| formula | symmetry | system | method | result |
|---|---|---|---|---|
| MgPb3Se2Te2 | R3m, #160 | P(Se) defect (next to 3 Mg and 3 Pb), 1 out of 8 | r2SCAN meta-GGA | lattice constant a 4.343 Å; lattice constant c 43.42 Å; mean distance from the doped site to its 6 nearest neighbours 2.869 Å; change in volume per atom -1.222 % |
| B5N3P2 | Imm2, #44 | - | r2SCAN meta-GGA | lattice constant a 2.836 Å; lattice constant b 14.33 Å; lattice constant c 3.949 Å |
| MgPb4S5 | Immm, #71 | - | r2SCAN meta-GGA | lattice constant a 4.062 Å; lattice constant b 5.891 Å; lattice constant c 20.88 Å |
| MgSc2Ni | P4/mmm, #123 | Ag(Mg) defect, 1 out of 8 | r2SCAN meta-GGA | lattice constant a 3.201 Å; lattice constant c 7.522 Å; mean distance from the doped site to its 12 nearest neighbours 3.163 Å; change in volume per atom -2.250 % |
| NiTa2O6 | P42/mnm | Hf substituting for Ni, 1 in 4 | r2SCAN meta-GGA | lattice constant a 4.756 Å; lattice constant c 9.185 Å; mean distance from the doped site to its 6 nearest neighbours 2.072 Å; change in volume per atom 1.984 % |
| Mg2SeI2 | R-3m, #166 | - | HSE06+D3 | lattice constant a 4.003 Å; lattice constant c 30.76 Å; density 4.451 g/cm³; mean distance to the nearest neighbour 2.815 Å; mean spacing of the layers 10.25 Å |
| Rh2BiTe3 | P-3 | - | r2SCAN meta-GGA | lattice constant a 7.843 Å; lattice constant c 5.633 Å |
| Pd13B2 | P-1, #2 | C(B) defect, 1 out of 4 | r2SCAN meta-GGA | lattice constant a 4.902 Å; lattice constant b 6.300 Å; lattice constant c 7.596 Å; mean distance from the doped site to its 6 nearest neighbours 2.030 Å; change in volume per atom -0.028 % |
| MnCo3Ga2 | Cmmm, #65 | - | r2SCAN meta-GGA | lattice constant a 4.015 Å; lattice constant b 12.03 Å; lattice constant c 2.903 Å |
| ScAl2B3N6 | Cm, #8 | Sn(Al) defect (site 2 of 2), 1 out of 6 | HSE06 hybrid DFT | lattice constant a 11.15 Å; lattice constant b 2.874 Å; lattice constant c 6.726 Å; mean distance from the doped site to its 4 nearest neighbours 2.027 Å; change in volume per atom 2.638 % |
| LaGa6Al | P4/mmm, #123 | Ni(Al) defect, 1 out of 4 | r2SCAN meta-GGA | lattice constant a 4.569 Å; lattice constant c 7.472 Å; mean distance from the doped site to its 8 nearest neighbours 2.474 Å; change in volume per atom -2.344 % |
| Sc6AlN7 | R-3, #148 | - | r2SCAN meta-GGA | lattice constant a 8.310 Å; lattice constant c 7.699 Å |
| TiNbAlC | P-3m1, #164 | - | r2SCAN meta-GGA | lattice constant a 3.079 Å; lattice constant c 13.86 Å |
| B1 InP | - | Sc(In) defect, 1 out of 16 | r2SCAN meta-GGA | lattice constant a 5.490 Å; mean distance from the doped site to its 6 nearest neighbours 2.727 Å; change in volume per atom -0.231 % |
| V2GaC MAX phase | - | Au(V) defect, 1 out of 16 | r2SCAN meta-GGA | lattice constant a 2.927 Å; lattice constant c 12.95 Å; mean distance from the doped site to its 3 nearest neighbours 2.427 Å; change in volume per atom 2.029 % |
| Sc5Ga3 | C2/m, #12 | Al(Ga) defect (site 2 of 2), 1 out of 12 | DFT (PBEsol) | lattice constant a 8.006 Å; lattice constant b 13.88 Å; lattice constant c 5.860 Å; mean distance from the doped site to its 9 nearest neighbours 2.909 Å; change in volume per atom 0.403 % |
| Pd2AgS3 | P-3m1, #164 | - | r2SCAN meta-GGA | lattice constant a 7.028 Å; lattice constant c 5.168 Å |
| ZrS2Br2 | C2/m, #12 | - | HSE06+D3 | lattice constant a 6.752 Å; lattice constant b 12.05 Å; lattice constant c 7.151 Å; density 3.850 g/cm³; mean distance to the nearest neighbour 2.415 Å; β of the conventional cell 110.9 ° |
| V2MoO6 | P42/mnm, #136 | - | DFT (PBEsol) | lattice constant a 4.663 Å; lattice constant c 8.228 Å; density 5.454 g/cm³; mean distance to the nearest neighbour 1.910 Å; shortest distance between two atoms 1.880 Å |
| Pb2Si7C | Cm | - | r2SCAN meta-GGA | lattice constant a 6.783 Å; lattice constant b 3.915 Å; lattice constant c 16.32 Å; density 4.822 g/cm³; mean distance to the nearest neighbour 2.283 Å; mean distance from Pb to its 4 nearest neighbours 2.522 Å |
| HfMn2Ga5 | C2/m, #12 | Ta(Hf) defect, 1 out of 4 | r2SCAN meta-GGA | lattice constant a 5.538 Å; lattice constant b 5.535 Å; lattice constant c 8.336 Å; mean distance from the doped site to its 12 nearest neighbours 2.844 Å; change in volume per atom -1.003 % |
| AlAsO4 | Cmmm, #65 | N(O) defect (next to 2 Al and 1 As), 1 out of 32 | r2SCAN meta-GGA | lattice constant a 6.007 Å; lattice constant b 6.336 Å; lattice constant c 2.835 Å; mean distance from the doped site to its 3 nearest neighbours 1.876 Å; change in volume per atom 0.479 % |
| Sc6MnAs2 | P-62m, #189 | - | r2SCAN meta-GGA | lattice constant a 7.274 Å; lattice constant c 3.884 Å; density 4.427 g/cm³; mean distance to the nearest neighbour 2.767 Å; shortest distance between two atoms 2.608 Å |
| Mg2ScZn | I4/mmm, #139 | - | r2SCAN meta-GGA | lattice constant a 4.566 Å; lattice constant c 15.50 Å |